DFT results

We ran HSE06-D3//r2SCAN+rVV10 on HCl on Si(100)-(2×1) where every dimer carries one NH2 on one atom and one H on the other, the NH2 always on the same side of the row (coverage 0.85 per nm², reacted: split into Cl (unbound) and H (on N), 1 Cl-H bond opened) (remark: not checked against measurements; other products may be lower) and found that its adsorption energy of the reacted state relative to the gas-phase molecule (negative if exothermic) is -0.97 eV.
We ran ωB97M-V//r2SCAN+rVV10 on 1,3-dimethylimidazol-2-ylidene adsorbed on α-cristobalite SiO2(101) with 4.9 single silanols per nm² (coverage 0.61 per nm², reacted: C5H9N2 (with H from the surface, unbound)) (remark: the same calculation in r2SCAN+rVV10 missed its lab check) and found that its adsorption energy of the reacted state relative to the gas-phase molecule (negative if exothermic) is -1.68 eV.
We ran rev-vdW-DF2//r2SCAN+rVV10 on Si(nPr)Cl3 adsorbed on amorphous HfO2 with 6.7 OH per nm² (coverage 0.84 per nm², reacted: split into SiC3H7Cl2 (on O) and Cl (on Hf), 1 Si-Cl bond opened) (remark: not checked against measurements; one small patch, and a learned potential made the glass; other products may be lower) and found that its adsorption energy of the reacted state relative to the gas-phase molecule (negative if exothermic) is -1.77 eV.